Computed values

## cubic molybdenum (#229), Ni_Mo-C_i pair, 108-site supercell, 1.96 Å apart, sharing 4 host neighbours, C beside 4 Mo
r2SCAN results
shortest C-Mo interatomic distance: 1.94 Å